First-principles data

[r²SCAN] STi₂ (space group #189): formation enthalpy = -1.05 eV atom⁻¹
[rev-vdW-DF2] AlCu₅La₁₂S₂₈Si₃ (space group #1): formation enthalpy = -1.71 eV atom⁻¹
[r2SCAN+rVV10] GeRu2O7 (space group Pnna): formation enthalpy = -1.28 eV atom⁻¹
[r²SCAN] AsCo₂Ga (space group #187): formation enthalpy = -0.04 eV atom⁻¹
[r2SCAN+rVV10] ZrWMoO7 (space group P-1): formation enthalpy = -2.68 eV atom⁻¹
[r2SCAN+rVV10] Ga₂S₅Si (space group #7): formation enthalpy = -0.76 eV atom⁻¹
[r2SCAN+rVV10] AuCrSnTe5 (space group P2/m): formation enthalpy = -0.24 eV atom⁻¹
[r²SCAN] MnAu2Sn3 (space group P3m1): formation enthalpy = -0.16 eV atom⁻¹